Within r²SCAN on r²SCAN+rVV10 geometries, a surface Ru atom (bonded to 9 Ru, and to C of the adsorbate; 1.1 Å below the adsorbate-free surface's top heavy atom) beside intact adsorbed CO on O-precovered Ru(0001) (0.25 ML, hcp sites, 2×2) (coverage 0.99 × 10¹⁴ cm⁻²) is found to have a ground-state q_Bader(Ru) of 0.09 e and a final-state Bader charge of Ru, including the core-hole charge of -0.22 e.